DFT results

| crystal | symmetry | method | average volume per atom [Å3/atom] |
|---|---|---|---|
| Cu2MgSiO4 | P-3m1, #164 | rigid-ion Morse (force field) | 11 |